When orthorhombic YSO (space group Cmce, No. 64) is calculated with BLYP, the atomic volume is 17.6 Å3/atom.